Simulation summary

We ran PBEsol on a neutral B interstitial in Pd3Ru (space group P63/mmc) (24-atom cell) and found that its largest shift of a host atom is 0.135 Å.

When neutral interstitial Ga in ordered Ga0.25Al0.75N (space group P3m1) (32 atoms per supercell) is calculated with PBEsol, the largest shift of a host atom is 0.822 Å.

We ran PBE on neutral H at an interstitial site in InSc2Y2N5 (space group C2/m) (30 atoms per supercell) and found that its largest shift of a host atom is 0.276 Å.

When a neutral H interstitial in Co2NiSi6 (space group C2/m) (36-atom cell) is calculated with PBE, the largest shift of a host atom is 0.111 Å.

We ran PBEsol on neutral interstitial Si in TaSiC2 (space group P6_3mc) (32 atoms per supercell) and found that its largest shift of a host atom is 0.288 Å.

When neutral H at an interstitial site in ordered Sn0.25Ge0.75 (space group P3m1) (36 atoms per supercell) is calculated with r2SCAN, the largest shift of a host atom is 0.450 Å.

We ran r2SCAN on neutral interstitial N in Al2GaN3 (space group P-3m1) (24 atoms per supercell) and found that its largest shift of a host atom is 0.581 Å.

We ran PBE on neutral Cu at an interstitial site in AlInMgO4 (space group R3m) (28 atoms per supercell) and found that its largest shift of a host atom is 0.608 Å.

When a neutral H interstitial in wurtzite GaN (space group P63mc) (36-atom cell) is calculated with PBEsol, the largest shift of a host atom is 0.426 Å.

We ran r2SCAN on neutral H at an interstitial site in ZnPt3O6 (space group Cmmm) (30 atoms per supercell) and found that its largest shift of a host atom is 0.081 Å.

We ran PBE on neutral interstitial K in ordered KTa0.5Nb0.5O3 (space group P4/mmm) (30 atoms per supercell) and found that its largest shift of a host atom is 0.502 Å.

When neutral H at an interstitial site in BTO (space group Pm) (30 atoms per supercell) is calculated with PBEsol, the largest shift of a host atom is 0.260 Å.

When neutral interstitial Se in trigonal selenium (space group P3_221) (27 atoms per supercell) is calculated with PBE+D3(BJ), the largest shift of a host atom is 1.044 Å.

We ran PBEsol on a neutral Ga interstitial in Y3In2Al2GaN8 (space group Cm) (32-atom cell) and found that its largest shift of a host atom is 1.395 Å.

We ran PBE+D3(BJ) on neutral F at an interstitial site in Hg2Sb2Te5 (space group P-3m1) (36 atoms per supercell) and found that its largest shift of a host atom is 0.785 Å.

When neutral interstitial In in In2GaAsSb2 (space group P3m1) (24 atoms per supercell) is calculated with PBE, the largest shift of a host atom is 2.667 Å.

When neutral Li at an interstitial site in ordered SnGe1.5Si0.5N4 (space group C2/m) (28 atoms per supercell) is calculated with PBEsol, the largest shift of a host atom is 0.308 Å.

We ran PBEsol on the neutral O vacancy (site 3 of 4) in ordered Mg2Ge0.5Si0.5O4 (space group P3m1) (28 atoms per supercell) and found that its largest shift of a host atom is 0.216 Å.

When neutral interstitial S in manganese(II) sulfide (space group R-3m) (28 atoms per supercell) is calculated with PBEsol, the largest shift of a host atom is 1.058 Å.

When neutral H at an interstitial site in SnSi2Ge3 (space group I-4m2) (30 atoms per supercell) is calculated with PBEsol, the largest shift of a host atom is 0.565 Å.

When neutral O at an interstitial site in ordered InAs0.8Sb0.2 (space group Cm) (30 atoms per supercell) is calculated with PBEsol, the largest shift of a host atom is 0.543 Å.

We ran PBE on a neutral C interstitial in ZnCdC2O6 (space group R-3) (40-atom cell) and found that its largest shift of a host atom is 0.903 Å.

We ran PBE+D3(BJ) on a neutral Se interstitial in W3MoS4Se4 (space group P1) (24-atom cell) and found that its largest shift of a host atom is 1.784 Å.

We ran PBEsol on a neutral H interstitial in ScGaAl2O6 (space group R3) (40-atom cell) and found that its largest shift of a host atom is 0.437 Å.

When the neutral O vacancy in rhombohedral potassium niobate (35 atoms per supercell) is calculated with PBE, the largest shift of a host atom is 0.376 Å.

We ran PBEsol on neutral interstitial S in soluble anhydrite (calcium sulfate) (space group P6_222) (36 atoms per supercell) and found that its largest shift of a host atom is 4.318 Å.

When neutral interstitial P in Al5GaP6 (space group C222) (24 atoms per supercell) is calculated with PBE, the largest shift of a host atom is 1.065 Å.

When neutral B at an interstitial site in C14 CrBe2 (36 atoms per supercell) is calculated with PBE (remark: doubtful), the largest shift of a host atom is 0.593 Å.

We ran PBEsol on neutral H at an interstitial site in sodium gallate (space group R-3m) (28 atoms per supercell) and found that its largest shift of a host atom is 0.333 Å.

We ran PBEsol on the neutral Al vacancy (4-fold site) in Al2CS (space group Cm) ((11-20) biaxial strain ε = -1.6% (indexed on the ordered crystal's axes), 32 atoms per cell) and found that its largest shift of a host atom is 0.250 Å.

When the neutral O vacancy in tetragonal zirconium dioxide (24 atoms per supercell) is calculated with PBE, the largest shift of a host atom is 0.096 Å.

We ran PBE on neutral interstitial Ca in calcium sulfide (space group R-3m) (biaxial ε∥ = +1.2% on (111), 32 atoms/cell) and found that its largest shift of a host atom is 0.456 Å.